Compound  Symmetry  Theory  Result
trigonal Ca-Ag-Zn compound CaAg$_3$Zn$_8$  P3m1, trigonal  r2SCAN meta-GGA  EFG tensor eigenvalue V$_{zz}$ for Ca -0.83 ×10²¹ V/m²; EFG asymmetry (Ca) 0.00; Ca NQCC (absolute value) 0.816 MHz; highest NQR transition frequency for Ca 0.175 MHz
monoclinic Ag$_3$TlBr$_2$Cl$_6$  C2/m, monoclinic  r2SCAN+rVV10  occupied Br 4p band centre relative to E$_F$ -2.27 eV; chlorine 3p occupation number per atom 5.4; occupied Cl 3p band centre relative to E$_F$ -2.64 eV
Ti3Mn3GeSi2  P-62m  r2SCAN meta-GGA  Mn NQCC (absolute value) 12.0 MHz; highest NQR transition frequency for Mn 3.60 MHz; EFG tensor eigenvalue V$_{zz}$ for Ge -2.21 ×10²¹ V/m²; EFG asymmetry (Ge) 0.00; Ge NQCC (absolute value) 10.5 MHz; highest NQR transition frequency for Ge 1.75 MHz
La4AgZn  P4/mmm  r2SCAN meta-GGA  density of states at the Fermi energy 0.86 per eV per atom
Y2NiRhB2N2  P-4m2  r2SCAN meta-GGA  yttrium 4d density of states at the Fermi energy per eV per yttrium atom 0.38; nickel 3d density of states at the Fermi energy per eV per nickel atom 0.40; rhodium 4d density of states at the Fermi energy per eV per rhodium atom 0.47; boron 2p density of states at the Fermi energy per eV per boron atom 0.16; nitrogen 2p density of states at the Fermi energy per eV per nitrogen atom 0.10
orthorhombic Ca-La-Ni-Rh compound CaLaNiRh  Amm2, orthorhombic  r2SCAN meta-GGA  calcium 3d density of states at the Fermi energy per eV per calcium atom 0.12; lanthanum 5d density of states at the Fermi energy per eV per lanthanum atom 0.21; lanthanum 4f density of states at the Fermi energy per eV per lanthanum atom 0.025; nickel 3d density of states at the Fermi energy per eV per nickel atom 0.26; rhodium 4d density of states at the Fermi energy per eV per rhodium atom 0.17
Li3ScF6  P-3c1  r2SCAN+SOC  valence-band spin splitting 0.00 meV; spin-splitting parameter α of the valence band 0.00 eV Å; conduction-band spin splitting Δ$_c$ 0.00 meV; spin-splitting coefficient α$_{CB}$ 0.00 eV Å
monoclinic Tl$_2$LaAcS$_4$ (thallium lanthanum actinium sulfide)  P2/m, monoclinic  r2SCAN+rVV10  average Tl Bader charge 0.59 e; average La Bader charge 1.92 e; average Ac Bader charge 2.05 e; average S Bader charge -1.29 e
orthorhombic RaGeN$_2$  Cmce, orthorhombic  r2SCAN meta-GGA  average atomic basin volume of radium from Bader analysis 27.5 Å^3; average atomic basin volume of germanium from Bader analysis 9.4 Å^3; average atomic basin volume of nitrogen from Bader analysis 16.5 Å^3
orthorhombic Ca-Cu-Al compound CaCu$_2$Al$_{10}$  Fmmm, orthorhombic  r2SCAN meta-GGA  EFG tensor eigenvalue V$_{zz}$ for Ca 0.35 ×10²¹ V/m²; EFG asymmetry (Ca) 0.90; Ca NQCC (absolute value) 0.340 MHz; highest NQR transition frequency for Ca 0.067 MHz; EFG tensor eigenvalue V$_{zz}$ for Cu -1.98 ×10²¹ V/m²; EFG asymmetry (Cu) 0.49
monoclinic ordered Sn$_{0.5}$Si$_{0.5}$PO$_4$  C2/m, monoclinic  r2SCAN meta-GGA  average Sn Bader charge 1.61 e; average Si Bader charge 3.38 e; average P Bader charge 3.90 e; average O Bader charge -1.60 e
orthorhombic Sr-Ir-Zn compound SrIr$_2$Zn$_5$  Immm, orthorhombic  r2SCAN meta-GGA  average Sr Bader charge 1.43 e; average Ir Bader charge -1.35 e; average Zn Bader charge 0.25 e